Simulation summary

DFT-LDA gives trigonal Ba$_{2}$TiVS$_{6}$ (P$\bar{3}$m1) (+1.5% biaxial strain in the (11-20) plane) (remark: doubtful) a density of electronic states g(E) within roughly 0.2 eV on either side of the Fermi level of 0.342 states/eV per atom. r2SCAN+rVV10 predicts that cubic Al$_{5}$Co$_{3}$ (Im$\bar{3}$m) has a density of electronic states g(E) within roughly 0.2 eV on either side of the Fermi level of 0.303 states/eV per atom, an electron spin polarization in an energy window around E$_{F}$ of -10.29 % and a largest on-site spin moment of 0.744 μB.